mBEEF gives Pd4CuIn5 in P3m1 (-2% biaxial strain in the (0001) plane) a density of states within about 0.2 eV of the Fermi level of 0.407 states/eV per atom.

BEEF-vdW predicts that Nb1 S6 W2 in Cm, No. 8 (fixed NbW2Se6 cell) has a density of states within about 0.2 eV of the Fermi level of 0.279 states/eV per atom.